r2SCAN+D3(BJ) predicts that sulvanite-type copper tantalum selenide (+0.8% uniaxial strain along [111]) has an electron effective mass of 1.04 mₑ.
revPBE+D3(BJ) predicts that InAlO3 (R32) (+1% biaxial strain in the (0001) plane) has an electron effective mass of 0.25 mₑ.
DFT-PBEsol gives rhombohedral BiAlO3 an electron effective mass of 0.41 mₑ.
DFT-PBEsol gives Rb2InAlSe4 (rubidium indium aluminum selenide) (I-42m, tetragonal) an electron effective mass of 0.24 mₑ.
GFN1-xTB (tight binding) gives HfTi3O8 (C2/m) (remark: doubtful) an electron effective mass of 1.30 mₑ.
DFT-PBEsol predicts that SrAl2TiO6 (strontium aluminum titanium oxide) (R32, rhombohedral) (remark: doubtful) has an electron effective mass of 1.50 mₑ.
DFT-r2SCAN predicts that Cu2InAlO4 (C2/m) has an electron effective mass of 0.53 mₑ.
DFT-PBEsol gives BaSr2TiWO8 (R3m, rhombohedral) (remark: doubtful) an electron effective mass of 2.51 mₑ.